Simulation summary

Compound; Symmetry; System; Functional; Remark; Result
4H-SiC; P6_3mc; B_C-H_i, 4H polytype, charge -1, spin 1/2, on the quasi-cubic site of C, about Cs symmetry, nucleus: Si with 3 C at 1.89 to 1.91 Å and 1 B at 1.93 Å, 2.9 Å from the atom with the most spin, mean of 2 alike; r2SCAN on HSE06 geometries; this charge is never the stable one; N↑ − N↓ in the atom's Voronoi cell 0.048 electrons
monoclinic HfO2; P21/c; F on O's site next to interstitial N, charge +1, spin 1/2, on the O site with 3 Hf at a mean 2.08 Å, about C1 symmetry, nucleus: Hf with 7 O at 2.07 to 2.29 Å and 1 N at 2.27 Å, 2.27 Å from the atom with the most spin; PBEsol on HSE06 geometries; this charge is never the stable one; N↑ − N↓ in the atom's Voronoi cell -0.006 electrons
beta-Si3N4; P6_3/m; C_Si-O_N, charge 0, spin 1/2, on the N site with 3 Si at a mean 1.73 Å, about Cs symmetry, nucleus: N with 1 C at 1.46 Å and 2 Si at 1.76 to 1.78 Å, 1.46 Å from the atom with the most spin, mean of 2 alike; r2SCAN on HSE06 geometries; -; N↑ − N↓ in the atom's Voronoi cell 0.049 electrons
c-Si; -; S_Si-C_i, charge +1, spin 1/2, about Cs symmetry, nucleus: Si with 4 Si at 2.34 to 2.36 Å, 3.37 Å from the atom with the most spin, mean of 2 alike; HSE; -; "N↑ − N↓ in the atom's Voronoi cell 0.037 electrons; s-orbital spin population in the atom's PAW sphere 0.003 electrons; p-projected spin magnetization within the atom's PAW sphere 0.016 electrons; d-orbital spin population in the atom's PAW sphere 0.001 electrons"
rutile SnO2; -; Al_Sn-V_O, charge +2, spin 1/2, about Cs symmetry, nucleus: Sn with 6 O at 2.04 to 2.10 Å, 4.91 Å from the atom with the most spin, mean of 2 alike; r2SCAN on HSE06 geometries; -; N↑ − N↓ in the atom's Voronoi cell 0.000 electrons
quartz (SiO2); P3_221; B_Si-Cu_i, charge +1, spin 1/2, about C1 symmetry, nucleus: Si with 4 O at 1.60 to 1.66 Å, 3.4 Å from the atom with the most spin; r2SCAN on HSE06 geometries; -; N↑ − N↓ in the atom's Voronoi cell 0.003 electrons
sinoite (Si2N2O); -; O_N-V_Si, charge 0, spin 1/2, about C1 symmetry, nucleus: Si with 1 O at 1.61 Å and 3 N at 1.69 to 1.79 Å, 2.51 Å from the atom with the most spin; DD-PBE0 on HSE06 geometries; -; N↑ − N↓ in the atom's Voronoi cell 0.012 electrons
InGaZnO4; P2/m; Ga_i, Ga and Zn ordered in rows, charge +2, spin 1/2, about Cs symmetry, nucleus: Zn with 5 O at 1.93 to 2.14 Å, 4.81 Å from the atom with the most spin, mean of 2 alike; DD-PBE0 on HSE06 geometries; this charge is never the stable one; N↑ − N↓ in the atom's Voronoi cell 0.005 electrons
m-ZrO2; -; F_i-H_i, charge -1, spin 1/2, about C1 symmetry, nucleus: F with 3 Zr at 2.11 to 2.48 Å and 2 O at 2.26 to 2.27 Å, part of the defect, 3.43 Å from the atom with the most spin; HSE; this charge is never the stable one; "N↑ − N↓ in the atom's Voronoi cell 0.004 electrons; p-projected spin magnetization within the atom's PAW sphere 0.001 electrons"
hafnon (HfSiO4); -; V_Hf, charge +2, spin 1, about C2 symmetry, nucleus: Si with 4 O at 1.62 to 1.63 Å, 3.38 Å from the atom with the most spin; DD-PBE0 on HSE06 geometries; the state is in doubt; N↑ − N↓ in the atom's Voronoi cell -0.001 electrons
zinc-blende Si0.5Ge0.5; -; C_i, an ordered alloy, charge -1, spin 1/2, about Cs symmetry, nucleus: C with 2 Si at 1.78 Å and 1 Ge at 1.88 Å, part of the defect, 1.88 Å from the atom with the most spin; DD-PBE0 on HSE06 geometries; -; N↑ − N↓ in the atom's Voronoi cell 0.016 electrons
anatase TiO2; I4_1/amd; Y_Ti, charge +1, spin 1, about D2d symmetry, nucleus: Y with 6 O at 2.14 to 2.33 Å, part of the defect, 2.33 Å from the atom with the most spin; DD-PBE0 on HSE06 geometries; a lower, rearranged state exists; N↑ − N↓ in the atom's Voronoi cell -0.003 electrons
corundum (Al2O3); -; Fe_i, charge +1, spin 3/2, about Ci symmetry, nucleus: Fe with 6 O at 2.06 to 2.08 Å and 2 Al at 2.19 Å, part of the defect and with the most spin; PBEsol on HSE06 geometries; -; N↑ − N↓ in the atom's Voronoi cell 2.678 electrons
ordered Hf0.5Zr0.5O2; Pc; V_O-V_O, polar orthorhombic phase, Hf and Zr in alternate (001) planes, charge -1, spin 1/2, on the O site with 2 Hf and 2 Zr at a mean 2.19 Å and the O site with 2 Hf and 2 Zr at a mean 2.19 Å, about C1 symmetry, nucleus: Zr with 6 O at 2.09 to 2.33 Å, 3.44 Å from the atom with the most spin; HSE; this charge is never the stable one; "N↑ − N↓ in the atom's Voronoi cell 0.051 electrons; s-orbital spin population in the atom's PAW sphere 0.002 electrons; d-orbital spin population in the atom's PAW sphere 0.027 electrons"
wurtzite AlN; P63mc; C on Al's site, charge 0, spin 1/2, about Cs symmetry, nucleus: Al with 4 N at 1.87 to 2.00 Å, 3.08 Å from the atom with the most spin, mean of 2 alike; HSE; -; "N↑ − N↓ in the atom's Voronoi cell 0.014 electrons; s-orbital spin population in the atom's PAW sphere 0.002 electrons; p-projected spin magnetization within the atom's PAW sphere 0.003 electrons; d-orbital spin population in the atom's PAW sphere 0.002 electrons"